Within HISS, Cu3Au-type TiIr₃(311) surface (6.9 Å slab) is found to have a DOS near EF (about ±0.2 eV) of 0.503 states/eV per atom.

Pd₃Sn₄ (R3̄m, No. 166) was studied in SevenNet-0 (machine-learned potential) (remark: without LO-TO splitting), where its maximum zone-center phonon frequency (no LO-TO splitting) equals 150 cm⁻¹.

Fe substituting for Cu in lautite (CuAsS) (Pnma) (1 in 8) was studied in r2SCAN+rVV10 (remark: doubtful: it includes the strain energy of another functional's geometry), where its substitution energy E_sub equals 0.38 eV.

ordered In₀.₂₅Al₀.₇₅As (P3m1, No. 156) was studied in r2SCAN-L, where its calculated largest eigenvalue gap in the neighborhood of the Fermi level equals 1.297 eV and its calculated energy gap between occupied and unoccupied states equals 1.297 eV.

Within r2SCAN+rVV10, an ultrathin sheet of ordered GeSe₀.₇₅Te₀.₂₅ (P2₁/m, No. 11) (1-layer-thick film) is found to have a valence band maximum below the vacuum level of 4.63 eV.

A neutral Zn vacancy (site 2 of 3) in CdZn5O6 (C222) (24-atom cell) was studied in MS-B86bl, where its total magnetic moment per cell equals 2 Bohr magnetons and its maximum local spin moment equals 0.373 Bohr magnetons.

Within GGA-PBEsol, VCr₄Ir₅ (P4/mmm, No. 123) is found to have a bulk modulus of 330 GPa.

HfZrMo(100) surface (I4mm, No. 107) (5.0 Å slab) was studied in MACE-MPA-0 (machine-learned potential), where its surface energy per unit area equals 1.90 J/m^2.

Within HSE06 hybrid DFT, Rb₂PdF₃Cl(110) surface (Amm2, No. 38) (3.5 Å slab) is found to have a surface energy per unit area of 0.12 J/m^2.

Zr₂CoNi(010) surface (P2₁/m, No. 11) (6.0 Å slab) was studied in HSE06 hybrid DFT, where its calculated energy gap equals 0.00 eV.

YFeF₆ (Fm3̄m, No. 225) was studied in HISS, where its maximum local spin moment equals 4.349 Bohr magnetons.

Within rVV10, Ca₃RhSn₃(110) surface (C2/m, No. 12) (8.4 Å slab) is found to have a vacuum work function of 2.81 eV.

Ti₂Au(001) surface (I4/mmm, No. 139) (11.1 Å slab) was studied in GGA-PBEsol, where its DOS near EF (about ±0.2 eV) equals 1.614 states/eV per atom.

Within TM, Sb incorporated on the Sn sublattice (next to 3 Br and 3 I) in Sn₃Br₂I₄ (P3̄m1, No. 164) (sublattice concentration 1/12) (remark: doubtful: it includes the strain energy of another functional's geometry) is found to have a substitution energy E_sub of 1.97 eV.

Rb₂PdF₃Br(110) surface (Amm2, No. 38) (9.0 Å slab) was studied in r2SCAN+rVV10 (remark: doubtful: the cells may differ in a second way, such as a distortion that only some of them made, so their differences needn't come from the stated change), where its valence band maximum below the vacuum level equals 4.93 eV.

Experimentally, undoped Zn2TiO4 (cubic inverse spinel, Fd-3m) has an optical gap of 3.56 eV (direct Tauc plot, phase assigned within multiphase powder, diffuse reflectance Tauc plot). Within HSE06 hybrid DFT, P incorporated on the O sublattice (next to 1 Ti and 3 Zn) in tetragonal Zn₂TiO₄ (sublattice concentration 1/16) is found to have a calculated largest eigenvalue gap in the neighborhood of the Fermi level of 0.894 eV, a calculated energy gap between occupied and unoccupied states of 0.894 eV, a total magnetic moment per cell of 1 Bohr magnetons and a maximum local spin moment of 0.401 Bohr magnetons.